We ran HSE06 on a Ga vacancy near the interface of HfO2 on GaAs(110) (7.1 Å into the GaAs from interface 2, the lower (110) face of GaAs against HfO2, at a site bonded to 4 As) (remark: one site in one model; this method missed its lab check) and found that its Fermi contact coupling of 75As at the atom carrying the most spin, charge state -2 is 357.8 MHz.